Computed values

## Ca3SeC3 in #65, uniaxial strain ε = +0.5% along [010]
vdW-DF-C09 results
lowest optical phonon frequency at Γ (imaginary shown as negative): 27.69 cm^-1